According to WC, Ba4IPTe2 (space group I4/mmm) (remark: doubtful: it includes the strain energy of another functional's geometry) has a formation energy of -1.63 eV per atom.